Computed values

We ran r2SCAN+SOC on Sr2PtAuAl12 [I4/mmm] and found that its calculated band gap is 0.0 eV.